Within HSE06 hybrid DFT, C on O's site next to Mg on Al's site in α-Al2O3 (R-3c) (in its lowest form at each charge) (remark: not checked against measurements) is found to have a lowest principal value of the elastic dipole tensor for q = +1, E$_{F}$ = E$_{VBM}$ (positive = expansive) of 5.7 eV, an elastic dipole tensor, middle principal component, q = +1, E$_{F}$ at VBM, positive if the defect expands the lattice of 12.4 eV and a highest principal component of the elastic dipole tensor, P$_{max}$ (charge state +1, Fermi level at the valence band maximum, positive for expansion of the host) of 22.7 eV. the reaction Ni(EtCp)2(g) + Si2H6(g) → NiSi2(s) + EtCpH(g) + cyclo[C(CHCH3)CHCHCHCH](g) + 3 H2(g) (EtCpH: 1-ethylcyclopentadiene) was studied in ωB97M(2) with measured sublimation enthalpies and rev-vdW-DF2's formation energy of the solid (remark: the same calculation in ωB97M-V missed its lab check), where its enthalpy of reaction at 298 K equals -0.28 eV. The reaction La-O + NH3 → La-NH2 + H-O of one molecule with one La-O bond in amorphous La2Si2O7 (mean over 3 typical bonds) was studied in r2SCAN on r2SCAN+rVV10 geometries (remark: barely checked against measurements; a learned potential made the glass; probably about 0.2 eV too low, to judge by coupled cluster on molecules; the search is unsure in glasses with a metal; at some sites the attacked bond doesn't fully break; a higher saddle may lie on the way; at some sites it includes a lasting rearrangement of the glass; at some sites a higher saddle may lie on the way), where its ΔE‡ (relative to the separated gas molecule and glass) equals 1.89 eV. Within r2SCAN meta-GGA, GaAlAs$_{2}$ in the P-4m2 structure with 3.12% substitution of Ga by Cd (3.4×10²⁰ cm⁻³) (ordered alloy, neutral dopants in a periodic supercell, undoped r2SCAN lattice parameters, without SOC) (remark: not checked against measurements) is found to have a valence band maximum minus Fermi energy for the pristine crystal with an equal number of holes in the rigid-band picture of 0.122 eV and a rigid-band DOS at E$_{F}$ of the host at the same p-type carrier concentration of 4.7e+21 per eV per cm³.